CsSnBi (P63mc, No. 186), (10-10) facet, slab thickness = 7.9 Å | N12 (remark: doubtful: it includes the strain energy of another functional's geometry) | surface energy 0.3 J/m2
rock-salt InN, neutral Co interstitial (Co(i)), 32-atom supercell | DFT-PBEsol | density of states within about 0.4 eV of the Fermi level 0.221 states/eV per atom | spin polarisation near the Fermi level -55.41 % | net spin moment of the cell 1.065 μB | largest spin moment on one atom 0.793 μB